DFT results

When Pb substituting for Sc (next to 5 Bi and 1 Sb) in Sc4SbBi3 in P2/c (12.5% Pb) is calculated with TM, the near-Fermi-level density of states (DOS, window half-width ≈ 0.4 eV) is 0.310 states/eV per atom.
We ran HSE06+D3 on an atomically thin sheet of HfZr4Se10 in C2/m, monoclinic (1 layer) and found that its ionisation energy is 6.2 eV.
We ran HSE03 on the (11-20) surface of CoAuAgSn2 in P3m1 (4.3 Å film) and found that its calculated bandgap is 0.0 eV.
When a neutral native In interstitial in In4Ga3Te6Se in P-1, triclinic (28-atom cell, from the pure elements) is calculated with OFR2 (remark: doubtful: it includes the strain energy of another functional's geometry), the energy of formation is 0.6 eV.
When a (10-10) surface slab of SrMgGa4 (about 12 Å thick (on the ordered crystal's own axes), with In for the outermost Ga) is calculated with DFT (PBEsol) (remark: doubtful), the near-Fermi-level density of states (DOS, window half-width ≈ 0.2 eV) is 0.435 states/eV per atom.
We ran r2SCAN meta-GGA on MgHgPbSiP4 in I-4, tetragonal and found that its ρ_calc is 5.112 g/cm^3, its mean nearest-neighbor separation is 2.376 Å, its a-axis lattice constant is 5.789 Å, its cell parameter along the c axis is 11.32 Å, its average nearest-neighbor distance around Si (CN = 4) is 2.255 Å and its average nearest-neighbor distance around Pb (CN = 4) is 2.616 Å.
When Ag at the In position in MgLaZnIn2 in I-4m2, tetragonal (1 in 10) is calculated with DFT (PBEsol), the near-Fermi-level density of states (DOS, window half-width ≈ 0.4 eV) is 0.433 states/eV per atom.
We ran PET-OMat-S (machine-learned potential) on Ba2As5P in Cm, monoclinic and found that its cell volume per atom is 28 Å^3/atom.
We ran DFT (PBEsol) on RhPt2Cu8 in C2/m, monoclinic and found that its minimum optical phonon frequency ω_min at the Γ point (imaginary modes negative) is 94.34 cm-1.
We ran HISS on the (11-20) Sc2BiS surface in R-3m, rhombohedral (5.7 Å film) and found that its work function Φ is 3.7 eV.
When a neutral In antisite on the Ba site in BaCu2InS4 in I-42m, tetragonal (32-atom cell, from the pure elements) is calculated with DFT (PBEsol), the energy of formation is 4.1 eV.
When the (1 1 0) zincblende boron phosphide surface (14.4 Å film) is calculated with r2SCAN meta-GGA, the mean nearest-neighbor separation is 1.939 Å, the film thickness measured between the outermost atomic centers is 13.09 Å and the shortest interatomic distance is 1.890 Å.
We ran HSE06 hybrid DFT on ScSeS in P-1, triclinic and found that its a-axis lattice constant is 3.890 Å, its unit cell dimension b is 5.162 Å, its cell parameter along the c axis is 6.971 Å, its ρ_calc is 4.032 g/cm^3, its mean nearest-neighbor separation is 2.475 Å and its shortest interatomic distance is 2.378 Å.
When the (1 1 0) BaSrIn surface in F-43m, cubic (8.6 Å film) is calculated with HSE06 hybrid DFT (remark: doubtful: it includes the strain energy of another functional's geometry), the specific surface energy is 0.4 J/m².
We ran rVV10 on an atomically thin sheet of BiSF in Pnma, orthorhombic (1 layer) and found that its CBM depth below vacuum is 4.1 eV.
We ran HSE06 hybrid DFT on the (0 1 0) Ti3Mo2Pt surface in Cmmm, orthorhombic (13.2 Å film) and found that its work function Φ is 4.3 eV.